Computed values

* Ga3PAs2 [P3m1], +1% biaxial strain parallel to (0001): PET-MAD-S 1.6 (machine-learned potential) mean atomic volume 22.3 Å3/atom